{"compound": "PbSiGe2", "space_group": "P3m1", "method": "PET-OMAD-S (machine-learned potential)", "G_VRH [GPa]": 26.12, "VRH Young's modulus [GPa]": 67.24, "elastic stiffness coefficient c11 [GPa]": 88.42, "elastic stiffness coefficient c12 [GPa]": 37.65, "elastic stiffness coefficient c13 [GPa]": 28.02, "elastic stiffness coefficient c33 [GPa]": 109.4}
{"compound": "TaNb₃As₂P₂", "space_group": "Pmm2", "method": "rSCAN", "theoretical bandgap [eV]": 0.0}